DFT results

TiZr2O6 (P2_1/c), (10-1) facet / DFT (r2SCAN) / E_surf 1.2 J m⁻²
VTi2C3 (P6_3/mmc), (10-12) facet / DFT-PBEsol / E_surf 2.7 J m⁻²
OsMoB4 (Pmma), (001) facet / DFT (r2SCAN) / E_surf 2.9 J m⁻²
AlFePrNaO6 (P2_1/m), (112) facet / DFT (r2SCAN) / E_surf 1.4 J m⁻²
NiTaB2 (Pnma), (013) facet, spin polarisation off / DFT-PBEsol / E_surf 3.2 J m⁻²
ReW (P4/nmm), (103) facet / DFT-PBEsol / E_surf 3.5 J m⁻²
Hf3TaN4 (Pm-3m), (100) surface / DFT (r2SCAN) / E_surf 1.6 J m⁻²
In4ScS7 (C2/m), (100) facet / r2SCAN+rVV10 / E_surf 0.4 J m⁻²
AuCuTl2O2 (F222), (111) facet / r2SCAN+U / E_surf 0.3 J m⁻²
Ru3YB2 (P6/mmm), (30-31) facet / r2SCAN+rVV10 / E_surf 2.7 J m⁻²
Ga2Be2O5 (Ima2), (100) facet / DFT-PBEsol (remark: may be polar) / E_surf 2.2 J m⁻²
Zn2HgSbI3 (Pmm2), (101) facet / r2SCAN+rVV10 (remark: perhaps lowered by a distortion) / E_surf 0.2 J m⁻²